Calculations on Sc$_2$YF$_9$ [P-3m1, trigonal] with PBE (remark: doubtful) yield an electron band mass of 2.13 m₀.
Calculations on the (110) surface of CoVSi [F-43m, cubic] (15.3 Å film) with r2SCAN yield an ionization potential (IP) of 4.49 eV.
With r2SCAN, we obtain for InKS$_2$ [R-3m, rhombohedral] a heat of formation of -1.13 eV per atom.
Calculations on a sheet of Si3GeC2O4 [C2] (1 layer) with HSE06@PBE (remark: doubtful) yield an EA of 3.95 eV.
With PET-MAD-S 1.6 (machine-learned potential), we obtain for PbSrTl$_2$I$_6$ [C2/m, monoclinic] a heat of formation of -1.28 eV per atom.
Calculations on a two-dimensional (2D) nanosheet of Fe$_2$SeTe [P4/nmm, tetragonal] (1 layer) with PBE+D3(BJ) yield a mean nearest-neighbour distance of 2.439 Å, a separation of the outermost nuclei along the surface normal of 3.483 Å and a length of lattice vector a of 3.532 Å.
With PET-MAD-S 1.6 (machine-learned potential), we obtain for the (100) surface of TiZrN$_2$ [C2/m, monoclinic] (6.7 Å film) a γ$_{surf}$ of 1.35 J m-2.
Calculations on the (100) surface of Mo$_3$Nb$_2$ [C2/m, monoclinic] (13.0 Å film) with r2SCAN+SOC yield a calculated band-gap energy of 0.00 eV.
With rigid-ion Morse (force field), we obtain for GeSnO$_4$ [P2$_1$/c, monoclinic] a bulk modulus K of 244 GPa.
Calculations on the (010) surface of monoclinic digallium triselenide (12.0 Å film) with r2SCAN+D3(BJ) yield an ionization potential (IP) of 5.72 eV.
With PBE, we obtain for chromium-site iron in a sheet of Mn$_2$CrO$_6$ (1 in 4) a work function of 7.13 eV.
Calculations on a sheet of alpha-GeSe [Pnma] (3 layers) with rev-vdW-DF2 yield a mean nearest-neighbour distance of 2.565 Å, a separation of the outermost nuclei along the surface normal of 13.69 Å and an average interlayer spacing of 5.547 Å.
Calculations on the (110) surface of rock-salt indium(III) nitride (8.2 Å film) with PBEsol yield a mean nearest-neighbour distance of 2.257 Å, a z$_{max}$ − z$_{min}$ of the slab's atomic positions of 6.503 Å and a shortest interatomic distance of 2.203 Å.
Calculations on CdMg$_3$O$_4$ [Pm-3m, cubic] with PBE+D3(BJ) (remark: doubtful: it includes the strain energy of another functional's geometry) yield a heat of formation of -2.25 eV per atom.
With rev-vdW-DF2, we obtain for iodine-site chlorine (site 2 of 2) in Ru$_2$Br$_3$I$_3$ [Amm2, orthorhombic] (1 in 12) (remark: doubtful: it includes the strain energy of another functional's geometry) a substitutional energy of -0.44 eV.
With PBE, we obtain for the (111) surface of Al$_2$Pd [Fm-3m, cubic] (10.3 Å film) a work function of 4.18 eV.
With PBE, we obtain for the (010) surface of Pd$_4$LaSrAs$_4$ [C2/m, monoclinic] (6.5 Å film) a near-Fermi-level density of states (DOS, window half-width ≈ 0.2 eV) of 0.489 states/eV per atom.
Calculations on a neutral nitrogen vacancy (next to 1 Ge and 3 Sn) in GeSn$_5$N$_8$ [F-43m, cubic] (28-atom cell, from the pure elements) with SevenNet-0 (machine-learned potential) yield a defect formation energy of 0.82 eV.
With PBE, we obtain for lead titanium oxide (PbTiO$_3$) [Pm, monoclinic] a length of lattice vector a of 3.842 Å, a lattice parameter b of 3.842 Å and a lattice parameter c of 4.761 Å.
Calculations on the (10-10) surface of w-aluminum nitride (5.4 Å film) with HSE06@PBE yield an EA of 2.86 eV. Experimentally, AlN (P63mc) has an electron affinity of 1.9 eV.
With PBE, we obtain for the (100) surface of α-cristobalite silicon dioxide (7.6 Å film) a calculated band-gap energy of 5.64 eV. As measured, bulk SiO2 (amorphous, fused silica) has a band gap of 9.0 eV (298 K).
Calculations on the (11-20) surface of HgCdS$_2$ [P3m1, trigonal] (4.2 Å film) with RPBE yield an EA of 3.95 eV.
With r2SCAN, we obtain for the (101) surface of defect stannite zinc indium selenide (15.3 Å film) an ionization potential (IP) of 6.06 eV.
Calculations on the (010) surface of AlIn$_4$P$_3$Sb$_2$ [R3m, rhombohedral] (4.3 Å film) with r2SCAN+D4 yield an ionization potential (IP) of 5.42 eV.
With MACE-MPA-0+D3(BJ) (machine-learned potential), we obtain for a neutral phosphorus vacancy in In$_4$As$_3$P [P-43m, cubic] (32-atom cell, from the pure elements) a defect formation energy of 1.63 eV.
With r2SCAN, we obtain for the (001) surface of rock-salt PbTe [Fm-3m] (16.4 Å film) a calculated lowest direct band-gap energy E$_{dir}$ of 1.170 eV. As measured, bulk PbTe (rocksalt, Fm-3m) has a smallest direct gap of 0.32 eV (300 K, direct).
Calculations on the (010) surface of SnGeTe2 [Cm] (4.3 Å film) with PBEsol yield an EA of 3.95 eV.
Calculations on SnHf$_2$SiO$_8$ [I-4m2, tetragonal] with MACE-MPA-0+D3(BJ) (machine-learned potential) yield a volume per atom of 12.1 Å³/atom.
With PBEsol, we obtain for the (11-20) surface of Sr$_2$OS [R-3m, rhombohedral] (4.0 Å film) (remark: doubtful: it includes the strain energy of another functional's geometry) a γ$_{surf}$ of 0.58 J m-2.
Calculations on a neutral vanadium vacancy (site 1 of 3) in V$_3$Ga$_3$N$_8$ [Pm, monoclinic] (28-atom cell) with revPBE yield a total magnetization of the cell of 0.959 μ_B and a largest atomic spin magnetic moment of 0.365 μ_B.
Calculations on BiGa$_6$PO$_{14}$ [R3m, rhombohedral] with SevenNet-0 (machine-learned potential) (remark: doubtful: the cell and its end members may not have kept one structure) yield a formation energy referenced to the R3m phases of Ga$_3$PO$_7$ and Ga$_3$BiO$_7$ of 18.23 meV per atom.
Calculations on a neutral H interstitial in spinel CdGa2O4 [Fd-3m] (28-atom cell, from the pure elements) with LDA (remark: doubtful: it includes the strain energy of another functional's geometry) yield a defect formation energy of 0.95 eV.